We ran PBE0-D3(BJ)//ωB97X-D3(BJ) on the gas-phase dissociation Co(allyl)(CO)2 → Co(CO)2 + allyl (remark: not checked against measurements) and found that its bond dissociation energy at 0 K is 2.44 eV.